DFT results

bare (100) face of TiN, reaction Ru(acac)2(CO)2 → C12H13O6Ru* + H* (by C-H scission, with the H going to the surface's N; Ru(acac)2(CO)2 = bis(acetylacetonato)dicarbonylruthenium), supercell area 1.78 nm², p_gas = 10 Pa by transition-state theory on optB88-vdW//r2SCAN+rVV10 (remark: r2SCAN+rVV10 missed its lab check on sticking probabilities; the adsorbed molecule has a nearly broken bond) -> Arrhenius activation energy of the reaction from the adsorbed state at 250 °C 1.37 eV, common logarithm of the forward reaction rate coefficient (per second, from the adsorbed state) at 250 °C -2.4, log10 of the forward rate per site in s⁻¹ at 250 °C, ignoring the reverse reaction -2.4
chlorinated m-HfO2(-111) (2.3 terminal Cl/nm², 6.9 bridging Cl/nm²), reaction Cl* + HfCp(NMe2)3 → NMe2* + Hf(C5H5)Cl(NMe2)2 (HfCp(NMe2)3 = (cyclopentadienyl)tris(dimethylamido)hafnium), supercell area 1.31 nm², p_gas = 10 Pa by transition-state theory on HSE06-D3(BJ)//r2SCAN+rVV10 (remark: r2SCAN+rVV10 missed its lab check on sticking probabilities; includes the strain of a crowded layer) -> Arrhenius activation energy of the reaction from the adsorbed state at 250 °C 2.06 eV, common logarithm of the forward reaction rate coefficient (per second, from the adsorbed state) at 250 °C -8.9, lg(k_rev/s⁻¹), T = 250 °C -7.7, log10 of the reactive uptake coefficient at 250 °C -20.0
Cu(100) with 0.5 ML Cl in fourfold hollows, c(2×2), reaction RuO4 → RuO3(Cl)* + O* (insertion of its Ru=O into the surface's bond to Cl, with what it took from the surface in brackets, in which further bonds part too), supercell area 1.01 nm², p_gas = 10 Pa by transition-state theory on rev-vdW-DF2//r2SCAN+rVV10 (remark: this method missed its lab check on sticking probabilities; a higher saddle may lie on the way; the saddle may be that of another motion) -> Arrhenius activation energy of the reaction from the adsorbed state at 250 °C 1.29 eV, common logarithm of the forward reaction rate coefficient (per second, from the adsorbed state) at 250 °C -2.1, log10 of the forward rate per site in s⁻¹ at 250 °C, ignoring the reverse reaction -11.1
Cl-covered α-cristobalite SiO2(101) (Cl coverage 4.9 nm⁻²), reaction Cl* + HfCp(NMe2)3 → NMe2* + Hf(C5H5)Cl(NMe2)2 (HfCp(NMe2)3 = (cyclopentadienyl)tris(dimethylamido)hafnium), supercell area 1.63 nm², p_gas = 10 Pa by transition-state theory on HSE06-D3(BJ)//r2SCAN+rVV10 (remark: r2SCAN+rVV10 missed its lab check on sticking probabilities; a lower path may exist) -> Arrhenius activation energy of the reaction from the adsorbed state at 250 °C 0.95 eV, common logarithm of the forward reaction rate coefficient (per second, from the adsorbed state) at 250 °C 1.3, lg(k_rev/s⁻¹), T = 250 °C -6.3, log10 of the reactive uptake coefficient at 250 °C -11.2